SrTi₂GeO₆ (space group P4/mmm, #123), pressurized to 6 GPa | PET-OMat-S (machine-learned potential) | V/N: 11.6 Å^3/atom
NbMoS2Se2 (space group P3m1) | PBE+D3(BJ) | density of electronic states g(E) within roughly 0.2 eV on either side of the Fermi level: 0.469 states/eV per atom
FeB₂O₄F (space group P1, #1) | r²SCAN | net magnetic moment μ: 0.21 μB per atom
YPbPS (space group P4/mmm, #123), (001)-plane biaxial strain: -1.5% | r²SCAN+rVV10 | strain energy Es: 7.844 meV atom⁻¹ | ⟨σ∥⟩ (tension positive): -3.564 GPa
V₆Co₆B (space group Fd3̄m, #227) | PBE | lattice constant a: 10.63 Å
LiMnF3 (space group P6322) | r²SCAN | computed E_CBM − E_VBM over the mesh k-points only (may exceed the true Eg, taken as 0 if below 0.1 eV): 4.01 eV
cubic CaZrO₃ (space group Pm3̄m, #221) | HSE06 | computed Eg (direct): 5.348 eV
layered hexagonal AlN (space group P63/mmc), started as P63/mmc | PBEsol | incompressibility: 214 GPa; vs experimental value: AlN (P63mc): bulk modulus 201 GPa (ceramic, hot pressed, 1% porosity)
CaMnAsBr (space group Pmm2, #25) | PBEsol (remark: not the ground state) | heat of formation: -0.64 eV atom⁻¹
face-centered cubic Ag | PBE | lattice constant a: 4.147 Å | density: 10.04 g cm⁻³ | average nearest-neighbour interatomic distance: 2.933 Å | shortest Ag nearest-neighbour distance: 2.933 Å | longest center-to-vertex distance in the Ag coordination polyhedron: 2.933 Å; vs experimental value: a = 4.08 Å (cubic, 300 K), density 10.492 g/cm³ (polycrystal, 293 K, vacuum-distilled)
Ga₂PAs (space group Cm, #8), +1.5% uniaxial deformation along [100] | PBEsol | V/N: 21.5 Å^3/atom
La₂Rh₂Cd (space group P4/mbm, #127) | RPBE | density of electronic states g(E) within roughly 0.2 eV on either side of the Fermi level: 0.753 states/eV per atom
Hf₃S₅Te, 2D sheet, in-plane strain: +6%, biaxial | PBE (remark: doubtful) | ionization energy: 6.28 eV
TiNbN₂ (space group P4/mmm, #123), (001)-plane biaxial strain: -1.6% | optB86b-vdW | V/N: 9.9 Å^3/atom
FeMnNi₂ (space group P3m1, #156), lattice parameters set to FePtNi₂ values | PW91 | net magnetic moment μ: 1.84 μB per atom
zinc-blende BeS, -1.5% uniaxial deformation along [001] | GW (G0W0 from PBE) | computed Eg (direct): 7.272 eV